{"formula": "reaction Ru(PhEt)(chd)* → Ru(cyclo[C(CHCH3)CHCHCHCHCH])(chd)* + H* on Ru(0001) precovered with 1.3 PhEt per nm²", "case": "1.59 nm² cell, PhEt: ethylbenzene, chd: 1,3-cyclohexadiene", "xc": "harmonic transition-state theory on RPBE//rev-vdW-DF2", "remark": "any barrier to entering the layer is left out; may be too fast, as any rise to the separated fragments isn't counted", "log10 of the reaction probability per collision from the gas (300 °C, if the layer doesn't block it)": -23.1}
{"formula": "CH₃CH₂OH(ads) → CH₃CHOH(ads) + H(ads) on Rh(111) at a CO precoverage of 9.9 nm⁻²", "case": "slab area 1.01 × 10⁻¹⁴ cm² per cell", "xc": "harmonic transition-state theory on RPBE//rev-vdW-DF2", "remark": "the barrier may be too high, as the path starts above the reactants' lowest state; the barrier may be too low, as DFT didn't follow the whole path; any barrier to entering the layer is left out", "log10 of the reaction probability per collision from the gas (300 °C, if the layer doesn't block it)": -14.8}
{"formula": "transfer of one hydrogen atom from AlH(CH₃)₂* to the surface, leaving Al(CH₃)₂*, on NiAl(110) (Al/Ni-terminated, 8.5 preadsorbed CO/nm²)", "case": "slab area 0.94 × 10⁻¹⁴ cm² per cell", "xc": "harmonic transition-state theory on rev-vdW-DF2", "remark": "this method missed its lab check on clean surfaces' barriers; any barrier to entering the layer is left out", "log10 of the reaction probability per collision from the gas (300 °C, if the layer doesn't block it)": -1.2}
{"formula": "MoO₂Br₂* → MoO₂Br* + Br* on Mo(110) precovered with 5.3 Br/nm²", "case": "slab area 1.12 × 10⁻¹⁴ cm² per cell", "xc": "harmonic transition-state theory on r²SCAN+rVV10//rev-vdW-DF2", "remark": "the same calculation in rev-vdW-DF2 missed its lab check on clean surfaces' barriers; the barrier may be too high, as the path starts above the reactants' lowest state; the layer rearranges into a higher form than its reference, and a lower one may exist; may be too fast, as any rise to the separated fragments isn't counted", "log10 of the reaction probability per collision from the gas (300 °C, if the layer doesn't block it)": 0.0}